Simulation summary

betaII-CoLi2SiO4 by r2SCAN+U => E(VB) − E(VB−1) in the spin channel of the valence-band maximum 0.03 eV